At the rSCAN level, Sc<sub>2</sub>AlN<sub>3</sub> (P-3m1) (under uniaxial strain of +3% in the [1-100] direction, other dimensions fixed) shows an elastic strain energy of 12.19 meV atom⁻¹ and a uniaxial stress (tension positive) of 12.62 GPa.
At the GGA-PBE level, α-quartz SiO<sub>2</sub> (-1% equibiaxial strain in (0001)) shows an elastic strain energy of 0.991 meV atom⁻¹ and a half-trace of the in-plane stress tensor (compression negative) of -0.797 GPa.
At the MACE-MPA-0 (machine-learned potential) level, LiFe<sub>6</sub>Ge<sub>3</sub>Si (R3m) (-1.2% [0001] uniaxial strain) shows an elastic strain energy of 1.055 meV atom⁻¹ and a uniaxial stress (tension positive) of -2.258 GPa.
According to PBE+D3(BJ), ordered Hf<sub>0.75</sub>Zr<sub>0.25</sub>Se<sub>2</sub> (P2/m) (-0.75% equibiaxial strain in (100)) has an elastic strain energy of 1.259 meV atom⁻¹ and a half-trace of the in-plane stress tensor (compression negative) of -1.062 GPa.
At the GGA-PBEsol level, 8H-ZnS (P63mc) (-4.5% biaxial strain in the (0001) plane) shows an elastic strain energy of 42.14 meV atom⁻¹ and a half-trace of the in-plane stress tensor (compression negative) of -7.949 GPa.
According to PET-OMAD-S (machine-learned potential), TaNbVN<sub>3</sub> (P3m1) (-1% [1-100] uniaxial strain) has an elastic strain energy of 1.491 meV atom⁻¹ and a uniaxial stress (tension positive) of -4.920 GPa.
At the CHGNet 0.3.0 (machine-learned potential) level, Cr<sub>2</sub>Te<sub>3</sub> (P-31c) (+1% equibiaxial strain in (0001)) shows an elastic strain energy of 0.452 meV atom⁻¹ and a half-trace of the in-plane stress tensor (compression negative) of 0.281 GPa.
At the r²SCAN level, ScAl<sub>3</sub>O<sub>6</sub> (R3) (under uniaxial strain of +3.6% in the [0001] direction, other dimensions fixed) shows an elastic strain energy of 13.83 meV atom⁻¹ and a uniaxial stress (tension positive) of 13.10 GPa.
At the GGA-PBE level, MgZn3O4 (P3m1) (-1% biaxial strain in the (0001) plane) shows an elastic strain energy of 1.704 meV atom⁻¹ and a half-trace of the in-plane stress tensor (compression negative) of -2.112 GPa.
At the GFN1-xTB (tight binding) level, famatinite-type Ga<sub>0.75</sub>Al<sub>0.25</sub>As (+1.5% equibiaxial strain in (100), other strain components zero) shows an elastic strain energy of 3.816 meV atom⁻¹ and a half-trace of the in-plane stress tensor (compression negative) of 1.712 GPa.
According to SevenNet-0 (machine-learned potential), CeZr (R-3m) (+1% equibiaxial strain in (0001)) has an elastic strain energy of 0.168 meV atom⁻¹ and a half-trace of the in-plane stress tensor (compression negative) of 0.095 GPa.
According to GGA-PBEsol, GaScAl<sub>2</sub>O<sub>6</sub> (R3) (-1% equibiaxial strain in (0001)) has an elastic strain energy of 3.188 meV atom⁻¹ and a half-trace of the in-plane stress tensor (compression negative) of -5.087 GPa.
At the GGA-PBEsol level, Sn<sub>2</sub>Ge<sub>5</sub>Si<sub>5</sub> (P1) (+0.75% shear deformation between [010] and [001]) (remark: doubtful: it relaxed to a cell whose proportions differ from the given one's by over 8%) shows an elastic strain energy of 0.150 meV atom⁻¹ and a τ of 0.252 GPa.
At the GGA-PBEsol level, LaBiAl<sub>2</sub>O<sub>6</sub> (R32) (+1% equibiaxial strain in (0001)) shows an elastic strain energy of 2.715 meV atom⁻¹ and a half-trace of the in-plane stress tensor (compression negative) of 4.195 GPa.
According to GGA-PBEsol, C14 TiZn<sub>2</sub> (P6<sub>3</sub>/mmc) (-3% equibiaxial strain in (0001)) has an elastic strain energy of 24.44 meV atom⁻¹ and a half-trace of the in-plane stress tensor (compression negative) of -9.090 GPa.
According to LDA, KF (Fm-3m) (+0.8% biaxial strain in the (001) plane) has an elastic strain energy of 0.332 meV atom⁻¹ and a half-trace of the in-plane stress tensor (compression negative) of 0.810 GPa.